Formula & System & Method & Bader charge of the reacting Ti atom at the transition state [e] & Bader charge of the reacting Si atom at the transition state [e] & Bader charge of the reacting C atom at the transition state [e] \\
\hline
bare (100) face of TiN & reaction SiC3H9* + Cl* → SiC2H6Cl* + CH3* at a full inhibitor layer of chlorotrimethylsilane (bound by SiMe3Cl → SiC3H9* + Cl*; 2.2 per nm²), 1.78 nm² of surface per supercell & r2SCAN+rVV10 & 1.83 & 1.59 & -0.49 \\